Computed values

## half-Heusler TiPdSn in F-43m, electrons
r2SCAN+SOC results
remark: The undoped crystal's own electrons and holes change the coefficient by 10 μV/K or more up to 10¹⁹ per cm³ at 600 K and up to 10²⁰ at 900 K, and the second set's often at heavier doping and lower temperature too. Those values hang on the gap, and on giving electrons and holes the same relaxation time. HSE06 gives these bands a gap of 0.71 eV
highest power factor over relaxation time (300 K): 13 ×10¹⁰ W/(m K² s)
highest power factor over relaxation time (600 K): 38 ×10¹⁰ W/(m K² s)
highest power factor over relaxation time (900 K): 64 ×10¹⁰ W/(m K² s)

## K2B2S7 in C2/c, holes
r2SCAN+SOC results
highest power factor over relaxation time (300 K): 4.7 ×10¹⁰ W/(m K² s)
highest power factor over relaxation time (600 K): 7.4 ×10¹⁰ W/(m K² s)
highest power factor over relaxation time (900 K): 8.6 ×10¹⁰ W/(m K² s)

## Na₂S₄O₆·2H₂O in C2, p-type conduction
r2SCAN+SOC results
highest power factor over relaxation time (300 K): 15 ×10¹⁰ W/(m K² s)
highest power factor over relaxation time (600 K): 19 ×10¹⁰ W/(m K² s)
highest power factor over relaxation time (900 K): 20 ×10¹⁰ W/(m K² s)

## BaAgRhF₆ in P312, p-type conduction
HSE06+SOC results
remark: The holes are so heavy that they may hop rather than move in bands, which the calculation assumes
highest power factor over relaxation time (300 K): 2.1 ×10¹⁰ W/(m K² s)
highest power factor over relaxation time (600 K): 1.6 ×10¹⁰ W/(m K² s)
highest power factor over relaxation time (900 K): 1.4 ×10¹⁰ W/(m K² s)